Simulation summary

Crystal & System & Method & Remark & Result \\
\hline
low-cristobalite SiO2(101) carrying 4.9 single (Q³) SiOH groups per 100 Å² & reaction Ga-O-H* + TiCl4 → Ga-O-TiCl3* + HCl (next cycle's ligand exchange; following O-H* + GaMe3 → O-GaMe2* + CH4 and then O-GaMe2* + H2O → O-GaMe(OH)* + CH4 and then O-GaMe(OH)* + H2O → O-Ga(OH)2* + CH4; the grafted Ga is bonded to one O and one OH of the surface), simulation cell of area 1.63 nm² & r²SCAN+rVV10 & not checked against measurements; the starting surface has a lower form & adsorption energy prior to reaction (negative values indicate binding) -1.16 eV; ΔE_rxn (separated reactants → separated products) -0.40 eV; final-state energy with the by-product desorbed, referenced to the isolated reactants (best site found) -0.48 eV; reaction energy ΔEr before product desorption, referenced to the separated reactants -0.72 eV; ΔE_des (gaseous product) 0.31 eV \\
Cl/Si(100)-(2×1) with Cl-Si-Si-Cl dimers & etch step FNO(g) → F (held as an anion, near the surface but with no covalent bond to it) + NO (near the surface, with no covalent bond to it), with none of the surface's bonds parted, where the NO is held as a cation (the first reaction of FNO near the Si-Si back bond of (*Si)2(*SiCl)SiCl), in-plane cell area of 1.18 nm² & HSE06-D3(BJ)//r²SCAN+rVV10 & not checked against measurements & pre-reaction adsorption energy (negative = favorable) 0.05 eV; E(product) − E(separated reactants) 0.04 eV \\